1. Mg4HfTiO8 (P2221): HSE06 hybrid DFT theoretical direct gap Eg,dir 5.315 eV
2. AgYS2 (R-3m), on the lattice of NaYS2: HSE06@PBE theoretical direct gap Eg,dir 3.704 eV